DFT results

LaBiV2O8 (space group I-4), (101) surface by r2SCAN -> specific surface energy 0.71 J m⁻²
ReB2-type RuB2 (space group P63/mmc), (20-21) surface by r²SCAN+rVV10 -> specific surface energy 2.79 J m⁻²